Simulation summary

When FeVSbO$_{6}$ [#102] is calculated with r2SCAN+U, the max. atomic moment is 4.01 μB, the saturation magnetization is 0.00 T and the magnetic energy difference ΔE = E$_{other}$ − E$_{FM}$ (lowest-energy other order) is -27 meV per magnetic atom. We ran HSE06 on CsCoAlF$_{6}$ [#74] and found that its theoretical smallest direct band-gap energy E$_{g}$,dir is 5.18 eV, its crystallographic density D$_{x}$ is 4.16 g/cm³ and its energy above the convex hull of competing phases is -31 meV per atom. When TiCuSn [#186] is calculated with r2SCAN, the bulk elastic modulus is 102 GPa. When AlVO$_{3}$ [#148] is calculated with r2SCAN+U, the formation energy is -2.9 eV per atom. We ran TASK on Ta3O7F [Cmmm] and found that its theoretical min. direct gap minus E$_{g}$ (TASK mGGA) is 0.65 eV. When NiIrSi [#216] is calculated with PBEsol+DMFT at 600 K with a fixed double counting, the DMFT magnetic-ion character of the band-edge states (lesser of the two edge values, 0 if there is no gap or a broad band defines it) is 0.00 %. When Cr6O11 [P-1] is calculated with r2SCAN+U+rVV10, the G-modulus is 117 GPa and the Young's modulus E is 299 GPa. In the lab, Cu7S4 (Pnma) shows a density of 5.68 g/cm³ (anilite, calculated from X-ray cell). We ran r2SCAN+rVV10 on anilite (Cu$_{7}$S$_{4}$) and found that its crystallographic density D$_{x}$ is 5.78 g/cm³, its energy above the convex hull of competing phases is 10 meV per atom, its cohesive energy E$_{c}$ is 3.98 eV per atom and its density of states at the Fermi level is 0.38 per eV per atom. When CeCoSi$_{3}$ [#107] is calculated with PBEsol, the G-modulus is 77.6 GPa and the Young's modulus E is 195 GPa. When Ag6VF12 [P-1] is calculated with r2SCANh, the theoretical bandgap is 1.2 eV. When the (012) surface of Sm4AlS2 [Cmcm] is calculated with r2SCAN+rVV10, the work function is 3.6 eV. When the (001) ordered FeGa$_{0.2}$Al$_{0.8}$ surface [#123] is calculated with r2SCAN, the work function is 4.4 eV.